intermetallic Ni4ZnAl3 (Pmmm), (112)-oriented surface, no spin; r2SCAN; surface energy 1.76 J/m2
NbNi12Sb3 (Pmm2); r2SCAN; volume per atom 12.4 Å^3/atom